Crystal & Method & Relaxation energy of the first electron [eV] & Optical depth of the first electron [eV] & Correlation energy U [eV] & Binding energy [eV] \\
\hline
fourfold vacancy in ZrO2 at Δμ(O) = −4 eV & VASP (PBEsol, Makov-Payne) & 0.976 & 2.40 & 0.334 & 0.000 \\